DFT results

Within r2SCAN on r2SCAN+rVV10 geometries, an F atom (bonded to Mo, and to Ti of the surface; accepting an H bond from O; one of 3 alike) of intact adsorbed MoF6 on O-terminated TiN(111) (1 ML of O on the sites of the next N layer, with H on one third of the O atoms) (at a coverage of 1.08/nm²) (remark: an idealized termination; may be in another magnetic state; a bond of the surface opens) is found to have a Bader charge of F (ground state) of -0.72 e, a Bader charge of F (with the core hole, counting its charge) of -0.02 e, an adsorbate's gain of Bader electrons with the core hole (which overstates the charge transfer) of 0.63 and a range of the initial-state F 1s shifts over the like atoms (highest less lowest) of 0.32 eV.
Within r2SCAN+rVV10, a free-standing (111) film of 5 cation layers cut from monoclinic (P21/c) ZrO2 (at +1.5% biaxial strain, bare) (remark: this method missed its lab check) is found to have a change from the bulk in the spacing between cation layers 1 and 2 (counted from the surface, mean of both faces) of -0.4 % and a change from the bulk in the spacing between cation layers 2 and 3 (counted from the surface, mean of both faces) of 0.1 %.
one Cl2 molecule on a substrate-free single-layer h-BN nanosheet with a triangular N-centered tetravacancy lined by 6 O atoms in place of the original rim atoms was studied in transition-state theory on HSE06-D3(BJ) on r2SCAN+rVV10 geometries (remark: not checked against measurements; rough, by a factor of ten or more; no tunnelling), where its log10 of the rate of crossing the barrier through the sheet in s⁻¹ (per opening, from the gas at 1 bar, 25 °C) equals -24.6 and its log10 of the rate of crossing the barrier through the sheet in s⁻¹ (per opening, from the gas at 1 bar, 400 °C) equals -8.3.
amorphous CaMgSi2O6 with one added Co atom (charge state q = 0, arithmetic mean over cells) was studied in DFT-r2SCAN (remark: not checked against measurements; a learned potential made the glass; an electronic state is unsure), where its barrier to migrate 10 Å from its lowest site equals 2.11 eV.
Within ωB97M(2)//PBE0-D3(BJ), the gas-phase reaction Zn(N(CH3)2)(C2H5) → ZnH(C2H5) + CH3NCH2 (remark: the same calculation in ωB97M-V missed its lab check on main-group barriers) is found to have an activation enthalpy at 298 K (one step) of 175.6 kJ/mol.
Within LC-ωPBE-D3(BJ)/SMD//B3LYP-D4 with no outer waters and a literature proton hydration energy, [Ru(OH)3(H2O)3] = [Ru(OH)4(H2O)2]⁻ + H⁺ in aqueous solution (remark: the same calculation in ωB97M-V/SMD missed its lab check; the method's mean absolute error on like measurements is 4.1 log units) is found to have a pKa at 25 °C of 13.3.
Within ωB97M-V//ωB97X-D3(BJ), gaseous ZrCl⁺ (cation of: zirconium monochloride) is found to have a ground-state spin multiplicity of 3.
Within r2SCAN with spin–orbit coupling + Boltzmann transport with a constant mean free path, α-molybdenum disilicide (r2SCAN lattice parameters and atomic positions) (remark: the same calculation in r2SCAN missed its lab check) is found to have an ordinary weak-field Hall coefficient at 295 K (negative if electron-like) (field along a) of -15.4 ×10⁻¹⁰ m³/C, an ordinary weak-field Hall coefficient at 295 K (negative if electron-like) (field along c) of 46.7 ×10⁻¹⁰ m³/C and an ordinary weak-field Hall coefficient at 295 K (negative if electron-like) (averaged over directions) of 5.34 ×10⁻¹⁰ m³/C.
Within RPBE, O* on Co(0001) with 1 ML H* in fcc hollows (surface coverage 1.19 /nm²) (remark: at best metastable, as a reacted form is lower in r2SCAN+rVV10; a bond of the surface opens) is found to have a shortest bond from adsorbate O to surface Co of 1.84 Å.
Ga on Si's site next to interstitial C in diamond cubic Si (Fd-3m) (net spin 1 μB at charge 0 and 0 μB at charge -1, in a metastable form at charge 0) was studied in DFT-r2SCAN (remark: such values missed their lab check), where its relaxation energy (charge 0, from the geometry of charge -1) equals 0.08 eV, its Huang Rhys factor (charge 0, from the geometry of charge -1) equals 3.0, its effective phonon energy (charge 0, along the 0/-1 configuration coordinate) equals 28 meV, its relaxation energy (charge -1, from the geometry of charge 0) equals 0.09 eV, its Huang Rhys factor (charge -1, from the geometry of charge 0) equals 3.1 and its effective phonon energy (charge -1, along the 0/-1 configuration coordinate) equals 28 meV.
The reaction Mo(PhEt)2 → C16H19Mo* + H* (by C-H scission; Mo(PhEt)2 = bis(ethylbenzene)molybdenum) on bare Mo(110) (1.12 nm² cell) was studied in rev-vdW-DF2//r2SCAN+rVV10 (remark: r2SCAN+rVV10 missed its lab check on barriers; a lower path may exist; crowded by its periodic images; the adsorbed molecule has a nearly broken bond), where its activation barrier (from the adsorbed state) equals 0.42 eV.
gaseous B(PH3) (name: (phosphine)boron) was studied in B2GP-PLYP-D3(BJ)//ωB97X-D3(BJ) (remark: not checked against measurements; a ground state's spin is unsure), where its vertical ionization energy equals 7.05 eV, its adiabatic ionization energy equals 6.79 eV, its vertical electron affinity equals 0.35 eV and its adiabatic electron affinity equals 0.70 eV.
The reaction O-H* + HfCl4 → O-HfCl3* + HCl at a full inhibitor layer of acetylacetone (enol) (bound by Hacac + OH* → C5H7O2* + H2O; 3.1 per nm²) on amorphous Ta2O5 with 4.7 OH per nm² (1.27 nm² cell, gas at 10 Pa) was studied in transition-state theory on optB88-vdW//r2SCAN+rVV10 (remark: not checked against measurements; one patch of a glass that a learned potential made; the slab has a lower form; with estimated vibrations), where its log10 of the net rate per site in s⁻¹, ignoring competing reactions (150 °C) equals 4.1, its log10 of the net rate per site in s⁻¹, ignoring competing reactions (250 °C) equals 4.1 and its log10 of the net rate per site in s⁻¹, ignoring competing reactions (350 °C) equals 4.1.
dissociative electron attachment to gas-phase SnCl2Br yielding SnClBr⁻ + Cl was studied in PBE0-D3(BJ)//ωB97X-D3(BJ) (remark: not checked against measurements), where its thermochemical threshold energy at 0 K equals 0.29 eV.
NiCl2* + H* -> NiCl* + HCl* on Ni/Si-terminated NiSi (111) was studied in RPBE//rev-vdW-DF2 (remark: the saddle is only one stage's, and another may be higher; a lower minimum lies just before the saddle; DFT didn't follow the whole path), where its activation barrier from the separately adsorbed reactants equals 1.08 eV.
Within DFT-r2SCAN, an O atom (bonded to 1 In, 1 Ga and 1 Zn; to 1 In, 2 Ga and 1 Zn without the defect; 1.29 Å from the defect) at an O vacancy (charge +2; the missing O was bonded to 2 In and 1 Zn; nearest metals In at 2.2 Å, Ga at 2.4 Å, Zn at 2.7 Å, Ga at 3.0 Å and In at 3.0 Å) in amorphous InGaZnO4 (remark: not checked against measurements; a learned potential made the glass; without the cell's charged background, about 0.2 eV higher per unit of positive charge; with the core hole its sign may differ) is found to have an initial-state O 1s binding-energy shift (relative to its element's mean in the defect-free film) of -0.04 eV and an initial-state O 1s binding-energy shift (relative to the same atom without the defect) of -0.41 eV.